We ran r²SCAN on Au6Pt5 (space group Immm) (remark: doubtful) and found that its unit-cell parameter c is 11.85 Å.